At the rev-vdW-DF2 level, the band of the torsion of OH bonded to Si (one mode per cell) at the reacting site before the step Hf-O-H* + TiCl4 → Hf-O-TiCl3* + HCl (earlier: HfCl4 binds at O-H and loses Cl as HCl, then H2O replaces the grafted group's Cl with OH, releasing HCl (three times)) on α-cristobalite SiO2(101) slab bearing 4.9 single silanols (≡Si-OH) per square nanometer of surface (1.6 nm² cell) (remark: such values missed their lab check in r2SCAN+rVV10) shows a harmonic normal-mode frequency of 799 cm^-1.